DFT results

| compound | space group | theory | B_0 [GPa] | measured |
|---|---|---|---|---|
| Pr4CoNi | Pmc21 | r2SCAN meta-GGA | 46 | - |
| Hg2Nb2O7 | Fd-3m | r2SCAN meta-GGA | 168 | - |
| gamma-germanium nitride | - | r2SCAN meta-GGA | 247 | bulk modulus = 296 GPa (γ) |
| Ag₂HgGeSe₂S₂ | C2, no. 5 | r2SCAN meta-GGA | 48 | - |
| Zn₃In₂O₆ | R3m, no. 160 | r2SCAN meta-GGA | 151 | - |
| Sc6SbS5 | C2/m | r2SCAN meta-GGA | 96 | - |
| TiFeCo2 | Fm-3m | r2SCAN meta-GGA | 180 | - |
| MgSn2O3 | Cmcm | r2SCAN meta-GGA | 33 | - |
| NiV2O6 | C2/c | r2SCAN+U | 71 | - |
| Ba₇In₃O₂ | I4/mmm, no. 139 | r2SCAN+rVV10 | 31 | - |
| Ga₂GeO₄ | Ama2, no. 40 | r2SCAN meta-GGA | 52 | - |
| Ac₄BiTe₃ | I4/mmm, no. 139 | r2SCAN meta-GGA | 53 | - |
| YSn₂ | Cmcm, no. 63 | r2SCAN meta-GGA | 63 | - |
| cubic Laves phase ScNi₂ | - | r2SCAN meta-GGA | 156 | - |
| hexagonal Laves phase WBe₂ | - | r2SCAN meta-GGA | 227 | - |
| Zr2NiAs2 | P63/mmc | r2SCAN+rVV10 | 151 | - |
| BiIn₃Te₂ | P-3m1, no. 164 | r2SCAN+rVV10 | 50 | - |
| Hf₂AlGe₃ | Amm2, no. 38 | r2SCAN meta-GGA | 117 | - |
| Sc₂Ni₁₂P₇ | P-6, no. 174 | GGA-PBEsol | 204 | - |
| chalcopyrite copper gallium sulfide | - | r2SCAN+rVV10 | 89 | bulk modulus = 96 GPa (chalcopyrite) |
| Sc₆CP₂ | P2₁/c, no. 14 | r2SCAN meta-GGA | 86 | - |
| Y₇Cu₃Te₁₂ | P1, no. 1 | r2SCAN+rVV10 | 41 | - |
| zirconium monoarsenide | Fm-3m, no. 225 | r2SCAN meta-GGA | 126 | - |
| MnH6C2P2O6 | P-1 | r2SCAN meta-GGA | 54 | - |